Simulation summary

Li2TlAsBr6 [R-3, No. 148]; GAM; softest optical mode frequency at q = 0 (negative if unstable) 11.41 1/cm
HfNb4 [C2/m, No. 12]; DFT (r2SCAN); softest optical mode frequency at q = 0 (negative if unstable) 52.08 1/cm
TaNbV3 [Cm, No. 8], external pressure of 3 GPa; DFT (r2SCAN); softest optical mode frequency at q = 0 (negative if unstable) 132.4 1/cm
Zr2AuAg [Pmmm, No. 47]; DFT (PBEsol); softest optical mode frequency at q = 0 (negative if unstable) 86.74 1/cm; electron-phonon coupling constant λ 0.732; electron mean free path (EMFP) at room temperature 3.655 nm
MnNi [Cmmm, No. 65]; PET-OMat-S (machine-learned potential); softest optical mode frequency at q = 0 (negative if unstable) 145.5 1/cm
ordered CdS0.25Se0.75 [Pm, No. 6], +1.6% equibiaxial strain in (001); DFT (PBEsol); softest optical mode frequency at q = 0 (negative if unstable) 35.73 1/cm
WMoGeSi3 [Cm, No. 8]; PET-OMAD-S (machine-learned potential); softest optical mode frequency at q = 0 (negative if unstable) 148.7 1/cm
CaSb2TiO6 [R3, No. 146]; DFT (PBEsol); softest optical mode frequency at q = 0 (negative if unstable) 72.77 1/cm; average electronic part of the relative permittivity 5.412; mean long-wavelength refractive index 2.326; optical birefringence (extraordinary minus ordinary) -0.206
Cu2InAuSn2 [P-4m2, No. 115]; SevenNet-l3i5 (machine-learned potential); softest optical mode frequency at q = 0 (negative if unstable) 17.38 1/cm
AlScIn2N4 [I4/mmm, No. 139], external pressure of 8 GPa; PET-OMAD-S (machine-learned potential); softest optical mode frequency at q = 0 (negative if unstable) -142.4 1/cm
scheelite-type CaMoO4 [I41/a], +3% uniaxial strain along [110], other dimensions held; DFT (PBEsol); softest optical mode frequency at q = 0 (negative if unstable) 108.9 1/cm
ordered HgS0.25Te0.75 [R3m, No. 160]; PET-OMat-S (machine-learned potential); softest optical mode frequency at q = 0 (negative if unstable) 17.74 1/cm
Ga2BiAs [P-4m2, No. 115]; DFT (PBEsol); softest optical mode frequency at q = 0 (negative if unstable) 42.84 1/cm; mean phonon thermal conductivity κ_ph at a temperature of 300 K 10.09 W m⁻¹ K⁻¹; lattice thermal conductivity κ_⊥ (normal to c) at room temperature 10.80 W m⁻¹ K⁻¹; κ_ph ∥ c at room temperature 8.671 W m⁻¹ K⁻¹; average κ_L at room temperature (isotopically pure) 10.17 W m⁻¹ K⁻¹
GeSn2 [P3m1, No. 156], +1.5% [0001] uniaxial strain; SevenNet-0 (machine-learned potential); softest optical mode frequency at q = 0 (negative if unstable) 19.87 1/cm
Mg2HfZrAu4 [P4/mmm, No. 123]; DFT (PBEsol); softest optical mode frequency at q = 0 (negative if unstable) 33.26 1/cm; basal-plane resistivity due to electron-phonon scattering at room temperature 24.89 μΩ·cm; phonon contribution to the c-axis resistivity at room temperature 24.81 μΩ·cm; electron-phonon coupling constant λ 0.601; electron mean free path (EMFP) at room temperature 5.128 nm
Ba3Lu4O9 [R3]; DFT (r2SCAN); softest optical mode frequency at q = 0 (negative if unstable) 33.88 1/cm; average electronic part of the relative permittivity 4.011; mean long-wavelength refractive index 2.003; optical birefringence (extraordinary minus ordinary) 0.036
Ba2Al2Se5 [P-3m1, No. 164]; vdW-DF3-opt1; softest optical mode frequency at q = 0 (negative if unstable) 44.46 1/cm
Ag2SiSe3 [Cmc21]; PET-OMAD-S (machine-learned potential); softest optical mode frequency at q = 0 (negative if unstable) 24.14 1/cm
Nb4N3 [R-3m, No. 166]; DFT (PBEsol); softest optical mode frequency at q = 0 (negative if unstable) 96.33 1/cm
NaMoTl2F6 [Fm-3m], -1% biaxial strain in the (111) plane; hybrid DFT (HSE06); softest optical mode frequency at q = 0 (negative if unstable) 19.96 1/cm
alpha-tungstia [P4/ncc, No. 130], -1.5% [110] uniaxial strain; hybrid DFT (HSE06); softest optical mode frequency at q = 0 (negative if unstable) -146.2 1/cm
Cd2Zn3O5 [R3m]; SevenNet-0 (machine-learned potential); softest optical mode frequency at q = 0 (negative if unstable) 35.26 1/cm
Cu2HgPbS4 [I-42m, No. 121], under biaxial strain of +2% in the (001) plane, other dimensions fixed; DFT (r2SCAN); softest optical mode frequency at q = 0 (negative if unstable) 46.29 1/cm
Zn2SiGeSe6 [R3]; DFT (LDA); softest optical mode frequency at q = 0 (negative if unstable) 55.24 1/cm